Computed values

When Sc,P-codoped polar orthorhombic HfO2 (Pca2₁) with 9.38% Sc and 9.38% P on the cation sites (σ = 0, single SQS configuration, Hf26Sc3P3O64) is calculated with r2SCAN+rVV10 (remark: not checked against measurements), the orientationally averaged ε_∞ is 4.51. We ran r2SCAN+rVV10 on a top Sn atom (originally bonded to 5 O and 1 F) carrying 3 acac (the surface has 3 F fewer) on rutile-structured SnO2(110) after surface fluorination to 9.3 F/nm² (1.29 nm² slab cell) (remark: a state may be metastable; crowded by its periodic images; sensitive to the slab's thickness) and found that its Bader net atomic charge (NAC) of Sn is 2.63 e, its Q_Bader(ligands, total) is -1.75 e, its outward displacement of the Sn atom is 2.50 Å, its smallest bond length linking the tin atom to the surface is 2.07 Å and its CN of Sn to the surface (remaining bonds, excluding ligands) is 1. We ran HSE06 on r2SCAN+rVV10 geometries on the polar Pca2₁ phase of Hf0.5Zr0.5O2 with 6.25 cat.% Al and compensating vacancies on 1.56% of O sites ((111)-oriented film at 0% epitaxial strain, biaxial, one Hf15Zr15Al2O63 special quasirandom structure, uniform switching through the Pbcm phase, oxygen ions passing through the cation planes) and found that its theoretical energy gap (at the transition state) is 4.9 eV. When bis(cyclopentadienyl)dimethylhafnium adsorbed on a-Si3N4 slab terminated by NH2 (4.3 nm⁻²) and NH (4.3 nm⁻²) (in-plane cell area 1.16 nm²) is calculated with transition-state theory on rev-vdW-DF2//r2SCAN+rVV10 (remark: not checked against measurements; one patch of a glass that a learned potential made; the slab has a lower form), the activation energy of non-dissociative desorption at 250 °C (Arrhenius) is 0.62 eV, the log10 of the first-order rate constant for molecular desorption in s⁻¹ at 150 °C is 10.3, the log10 of the first-order rate constant for molecular desorption in s⁻¹ at 250 °C is 11.7 and the log10 of the first-order rate constant for molecular desorption in s⁻¹ at 350 °C is 12.7.